We ran rVV10 on C$_{4}$H$_{9}$NO$_{4}$Te in Pc and found that its hole mass (harmonic mean over directions) is 3.948 m_e.
We ran GGA-PBEsol on AgScS$_{2}$ in P3m1 and found that its elastic constant C13 is 64.84 GPa, its elastic constant C33 is 126.0 GPa, its elastic constant C44 is 13.86 GPa, its Poisson's ratio (Hill average) is 0.376, its longitudinal speed of sound in a polycrystal is 4.924 km/s and its transverse speed of sound in a polycrystal is 2.196 km/s.
We ran AM05 on CrPSiO in Pmc2$_{1}$ (magnetic configuration: parallel) and found that its theoretical band gap is 0.00 eV.
We ran AM05 on InSbF$_{6}$ in R-3 (remark: doubtful) and found that its hole mass (harmonic mean over directions) is 3.224 m_e.
When MgCd$_{2}$Zn$_{2}$O$_{5}$ in F222 is calculated with r2SCAN meta-GGA, the median energy of the optical transitions is 6.292 eV.
We ran HSE06+D3 on C8H10ClNO in P-1 and found that its theoretical smallest direct gap is 3.986 eV.
When Ti$_{2}$PdNi$_{3}$Al$_{2}$ in P3m1 is calculated with r2SCAN-L (remark: doubtful: it includes the strain energy of another functional's geometry), the energy of formation is -0.56 eV/atom.
We ran N12-SX on Ge$_{2}$Ga$_{2}$S$_{5}$ in P-3m1 (biaxially strained by -2.4% in the (0001) plane) and found that its density of states within about 0.2 eV of the Fermi level is 0.090 states/eV per atom.
As measured, BaAg2SiSe4 (I-42m) has a = 7.066, c = 8.233 Å (tetragonal) and a density of 5.631 g/cm³ (tetragonal, calculated from X-ray cell). We ran HSE06 hybrid DFT on BaAg$_{2}$SiSe$_{4}$ in I-42m and found that its lattice constant a is 7.093 Å, its lattice constant c is 8.408 Å, its density is 5.473 g/cm³ and its mean distance to the nearest neighbour is 2.522 Å.
We ran r2SCAN meta-GGA on MnFe$_{3}$Ni$_{12}$ in P4/mmm (+0.5% [110] uniaxial strain) and found that its density of states within about 0.4 eV of the Fermi level is 0.548 states/eV per atom, its spin polarisation near the Fermi level is -46.76 %, its largest spin moment on one atom is 3.666 μB, its energy relative to the unstrained cell is 0.247 meV/atom and its uniaxial stress, positive in tension is 1.410 GPa.
When VW3O8 in Immm (-3.6% uniaxial strain along [001]) is calculated with HSE06 hybrid DFT, the largest spin moment on one atom is 1.857 μB.
We ran DFT-LDA on Ge5MgSe4Te2 in Pmm2 and found that its volume is 23.2 Å³/atom.
When C$_{4}$H$_{4}$Cl$_{2}$HgN$_{2}$ in C2/c is calculated with HSE06+D3(BJ), the theoretical smallest direct gap is 3.712 eV, the shear modulus (Hill average) is 4.46 GPa, the Young's modulus (Hill average) is 12.17 GPa, the Poisson's ratio (Hill average) is 0.366, the longitudinal speed of sound in a polycrystal is 2.472 km/s and the transverse speed of sound in a polycrystal is 1.137 km/s.
We ran r2SCAN meta-GGA on Mg$_{6}$SnO$_{8}$ in Fm-3m (remark: doubtful) and found that its hole mass (harmonic mean over directions) is 1.582 m_e.
When Pd$_{4}$InGa$_{5}$ in Cm is calculated with PET-OMat-S (machine-learned potential), the energy of formation is -0.51 eV/atom.
We ran optPBE-vdW on Na$_{2}$BaIrO$_{4}$ in I-4m2 and found that its largest spin moment on one atom is 1.551 μB.